{"formula": "PbHgSTe", "sg": "Pmm2", "xc": "r²SCAN", "mean electron effective mass [electron masses]": 0.40}
{"formula": "Ag2B2Te2SSe", "sg": "C2", "xc": "MGGAC", "mean electron effective mass [electron masses]": 0.32}
{"formula": "GaBP2", "sg": "R3m", "xc": "r²SCAN", "mean electron effective mass [electron masses]": 0.31}
{"formula": "SrLa2S2F4", "sg": "I4/mmm", "xc": "GGA-PBEsol", "mean electron effective mass [electron masses]": 0.54}
{"formula": "B2AlP2As", "sg": "I-4m2", "xc": "r²SCAN", "remark": "doubtful", "mean electron effective mass [electron masses]": 0.35}
{"formula": "magnesium iron hexahydride", "sg": "Fm-3m", "case": "at 20 GPa", "xc": "vdW-DF", "mean electron effective mass [electron masses]": 0.96}
{"formula": "HgGa4P4S", "sg": "R3m", "xc": "GGA-PBEsol", "mean electron effective mass [electron masses]": 0.10}
{"formula": "NaLuTe2", "sg": "P-3m1", "xc": "BEEF-vdW", "remark": "doubtful", "mean electron effective mass [electron masses]": 0.66}
{"formula": "Pb4F4I3Br", "sg": "I4mm", "xc": "vdW-DF3-opt1", "mean electron effective mass [electron masses]": 0.39}
{"formula": "LaMnAsO6", "sg": "P312", "xc": "r2SCAN+rVV10", "mean electron effective mass [electron masses]": 1.21}
{"formula": "BeCdSi2P4", "sg": "I-4", "xc": "r²SCAN", "mean electron effective mass [electron masses]": 0.35}
{"formula": "YHgO6I", "sg": "P312", "xc": "rVV10", "mean electron effective mass [electron masses]": 0.39}
{"formula": "Sr2AuN", "sg": "R3m", "xc": "r²SCAN", "mean electron effective mass [electron masses]": 0.25}
{"formula": "NaCaYF6", "sg": "P3", "xc": "GGA-PBEsol", "mean electron effective mass [electron masses]": 0.57}
{"formula": "ordered K0.75Rb0.25F", "sg": "Cmmm", "xc": "r²SCAN", "mean electron effective mass [electron masses]": 0.53}
{"formula": "Rb2SrSn2Se4", "sg": "C2/m", "xc": "DFT-LDA", "mean electron effective mass [electron masses]": 0.29}
{"formula": "Y2LuAlS6", "sg": "R3", "xc": "r²SCAN", "mean electron effective mass [electron masses]": 1.03}
{"formula": "Ca2TeH2", "sg": "I4/mmm", "xc": "r2SCAN-L", "mean electron effective mass [electron masses]": 0.45}
{"formula": "Rb2SBr4I2", "sg": "C2/m", "xc": "optB88-vdW", "remark": "doubtful", "mean electron effective mass [electron masses]": 0.25}
{"formula": "Ba3La4Se9", "sg": "R3", "xc": "AM05", "mean electron effective mass [electron masses]": 1.04}
{"formula": "AuCuIn2Se4", "sg": "I-4", "xc": "HISS+SOC", "mean electron effective mass [electron masses]": 0.08}
{"formula": "Mg4Te2SSe", "sg": "Pmm2", "xc": "r²SCAN", "mean electron effective mass [electron masses]": 0.27}
{"formula": "NaAlSe2", "sg": "R-3m", "xc": "BEEF-vdW", "mean electron effective mass [electron masses]": 0.37}
{"formula": "Ge3S2Te", "sg": "P-3m1", "xc": "r2SCAN+rVV10", "remark": "doubtful: the gap is so narrow that the bands may be inverted", "mean electron effective mass [electron masses]": 0.08}
{"formula": "Y2ScGaN4", "sg": "R3m", "xc": "GGA-PBEsol", "mean electron effective mass [electron masses]": 0.29}
{"formula": "Al2CS", "sg": "I-42d", "xc": "GGA-PBEsol", "mean electron effective mass [electron masses]": 0.32}
{"formula": "K2LiBi", "sg": "Cmcm", "xc": "GGA-PBEsol", "mean electron effective mass [electron masses]": 0.09}
{"formula": "BeCdSe2", "sg": "I-42d", "xc": "PBEsol+D3", "mean electron effective mass [electron masses]": 0.15}
{"formula": "ordered GaAs0.8Sb0.2", "sg": "Imm2", "xc": "HISS", "mean electron effective mass [electron masses]": 0.07}
{"formula": "In2GaAlSb3P", "sg": "Cm", "xc": "HSE", "mean electron effective mass [electron masses]": 0.06}
{"formula": "K3H3BrCl2I3", "sg": "P1", "xc": "r²SCAN", "mean electron effective mass [electron masses]": 0.42}
{"formula": "Mg2CdZnSe4", "sg": "Cm", "xc": "BLYP+D3", "mean electron effective mass [electron masses]": 0.15}